DFT results

Fr3KBr4 in Cmmm
functional: LAK
formation energy: -2.04 eV per atom

C3Hf4N3Zr2 in Pmm2, neutral V_Hf defect (site 1 of 4), 24-atom cell, μi = μi(pure element)
functional: DFT (PBEsol)
formation energy E_f: 6.83 eV